rhombohedral NiAuSn6 (10-10) surface [No. 148], film 5.5 angstroms in thickness
functional: TM
workfunction: 4.2 eV